Relaxed structures from a DFT study of the gas-phase ligand exchange AlH(CH3)2 + TiCl4 → AlH(CH3)Cl + Ti(CH3)Cl3

They can include metastable forms and fragments. Learned potentials proposed many of the starting structures.

The products' complex (1 Al, 2 C, 4 Cl, 7 H and 1 Ti atoms, singlet), relaxed in ωB97X-D3(BJ):
15
pbc="F F F"
Al -1.274 0.094 0.398
C 2.398 0.312 -0.403
H 3.339 -0.244 -0.554
H 2.445 0.888 0.531
H 2.208 0.964 -1.265
C -2.827 1.228 0.369
H -2.551 2.286 0.511
H -3.366 1.142 -0.589
H -3.527 0.952 1.175
H -0.055 0.247 -0.722
Ti 1.063 -1.223 -0.245
Cl 2.115 -2.64 1.052
Cl -1.357 -2.065 0.015
Cl 1.228 -1.926 -2.297
Cl 0.162 -0.015 2.022
